DFT results

ωB97M(2)//PBE0-D3(BJ) predicts that the gas-phase reaction AlHMe2 → AlHMe + Me (remark: not checked against measurements) has a bond dissociation enthalpy at 298 K of 351.2 kJ mol⁻¹. ωB97M-V//PBE0-D3(BJ) predicts that the gas-phase reaction Hf(CF3)(NMe2)3 → Hf(NMe2)3 + CF3 (remark: not checked against measurements) has a bond dissociation enthalpy at 298 K of 370.7 kJ mol⁻¹, a ΔG (298 K, 1 bar) of 316 kJ mol⁻¹, a ΔG (500 K, 1 bar) of 277 kJ mol⁻¹ and a ΔG (700 K, 1 bar) of 240 kJ mol⁻¹. PBE0-D3(BJ) predicts that the gas-phase reaction HfPhCl3 → HfCl3 + Ph (remark: not checked against measurements) has a bond dissociation enthalpy at 298 K of 353.4 kJ mol⁻¹ and a ΔS of reaction at T = 298 K and p = 1 bar of 163 J/(mol K). PBE0-D3(BJ) predicts that the gas-phase reaction ZrCl3(SH) → ZrCl3 + SH (remark: not checked against measurements) has a bond dissociation enthalpy at 298 K of 359.4 kJ mol⁻¹ and a ΔS of reaction at T = 298 K and p = 1 bar of 136 J/(mol K). ωB97M-V//PBE0-D3(BJ) gives the gas-phase reaction Si(SiH3)(NMe2)3 → Si(NMe2)3 + SiH3 a bond dissociation enthalpy at 298 K of 331.3 kJ mol⁻¹, a ΔG (298 K, 1 bar) of 280 kJ mol⁻¹, a ΔG (500 K, 1 bar) of 245 kJ mol⁻¹ and a ΔG (700 K, 1 bar) of 211 kJ mol⁻¹. r2SCAN-D4//PBE0-D3(BJ) predicts that the gas-phase reaction AuCl → Au + Cl (remark: not checked against measurements) has a bond dissociation enthalpy at 298 K of 299.8 kJ mol⁻¹. ωB97M-V//PBE0-D3(BJ) predicts that the gas-phase reaction GeMe3(NHMe) → GeMe3 + NHMe (remark: not checked against measurements) has a bond dissociation enthalpy at 298 K of 338.7 kJ mol⁻¹, a ΔG (298 K, 1 bar) of 288 kJ mol⁻¹, a ΔG (500 K, 1 bar) of 253 kJ mol⁻¹ and a ΔG (700 K, 1 bar) of 218 kJ mol⁻¹. CCSD(T)//PBE0-D3(BJ) predicts that the gas-phase reaction AsBr2 → AsBr + Br has a bond dissociation enthalpy at 298 K of 242.4 kJ mol⁻¹. CCSD(T)//PBE0-D3(BJ) gives the gas-phase reaction ScCl3(NMe3) → ScCl3 + NMe3 (remark: not checked against measurements) a bond dissociation enthalpy at 298 K of 192.7 kJ mol⁻¹. r2SCAN-D4//PBE0-D3(BJ) predicts that the gas-phase reaction Ir(MeCp)(C2H4)2 → Ir(C2H4)2 + MeCp (remark: not checked against measurements) has a bond dissociation enthalpy at 298 K of 328.9 kJ mol⁻¹. r2SCAN-D4//PBE0-D3(BJ) gives the gas-phase reaction ReCl → Re + Cl (remark: a ground state's spin is unsure) a bond dissociation enthalpy at 298 K of 329.0 kJ mol⁻¹. ωB97M-V//PBE0-D3(BJ) predicts that the gas-phase reaction Ru(vtms)(CO)4 → Ru(CO)4 + SiMe3(vinyl) (vtms: vinyltrimethylsilane) (remark: this method missed its lab check) has a bond dissociation enthalpy at 298 K of 129.2 kJ mol⁻¹, a ΔG (298 K, 1 bar) of 71 kJ mol⁻¹, a ΔG (500 K, 1 bar) of 29 kJ mol⁻¹ and a ΔG (700 K, 1 bar) of -12 kJ mol⁻¹. r2SCAN-D4//PBE0-D3(BJ) predicts that the gas-phase reaction AsMe2(nPr) → AsMe2 + nPr has a bond dissociation enthalpy at 298 K of 237.6 kJ mol⁻¹. r2SCAN-D4//PBE0-D3(BJ) predicts that the gas-phase reaction MgCl(NHMe) → MgCl + NHMe (remark: not checked against measurements) has a bond dissociation enthalpy at 298 K of 278.3 kJ mol⁻¹. ωB97M(2)//PBE0-D3(BJ) gives the gas-phase reaction MoCl5(OEt) → MoCl5 + OEt (remark: not checked against measurements) a bond dissociation enthalpy at 298 K of 210.6 kJ mol⁻¹. r2SCAN-D4//PBE0-D3(BJ) gives the gas-phase reaction Fe(C6H6)(cod) → Fe(cod) + C6H6 (cod: 1,5-cyclooctadiene) (remark: not checked against measurements; a ground state's spin is unsure) a bond dissociation enthalpy at 298 K of 199.5 kJ mol⁻¹.